compound & space group & case & theory & magnetic moment per atom [μ_B/atom] \\
\hline
α-MoCl3 & C2/m & - & rVV10 & 0.00 \\
trigonal barium chromium vanadium sulfide Ba$_{2}$CrVS$_{6}$ & P$\bar{3}$m1 & - & PBEsol & 0.25 \\
Mn4Zn3Pd & Im-3m & - & r2SCAN & 0.00 \\
monoclinic barium vanadium aluminum oxide Ba$_{3}$V$_{2}$AlO$_{9}$ & Cm & - & PBE+U & 0.07 \\
Ag3Co3Sn2 & R3m & spins alternating (10-10) planes & PBEsol & 0.00 \\
FeNiB2 & Amm2 & - & vdW-DF2 & 0.29 \\
MgNi2-type TiCo$_{2}$ & - & - & optB86b-vdW & 0.13 \\
Sr2TiRuO6 & P4/mbm & -2% biaxial strain in the (001) plane & WC & 0.11 \\